| crystal | symmetry | case | theory | volume [Å³ per atom] |
|---|---|---|---|---|
| AgAl5 | C2/m | - | GGA-PBEsol | 16.2 |
| Ag4GePd4 | I4/mmm, no. 139 | - | GGA-PBEsol | 15.5 |
| CaSSeY | R3m, no. 160 | - | MACE-MPA-0 (machine-learned potential) | 23.5 |
| ordered IrAsSe0.75S0.25 | R3, no. 146 | - | PET-OMAD-S (machine-learned potential) | 17.2 |
| ordered CuIn0.5Ga0.5Te2 | I-42m, no. 121 | +1% equibiaxial strain in (001) | HSE06 | 29.3 |
| AgAuMg2 | Fm-3m, no. 225 | - | GGA-PBEsol | 17.4 |
| Pb4SeSnTe4 | C2/m, no. 12 | under uniaxial strain of +1% in the [001] direction | GGA-PBEsol | 32.0 |
| Ag3BiTe4 | I-42m, no. 121 | - | vdW-DF-cx | 34.2 |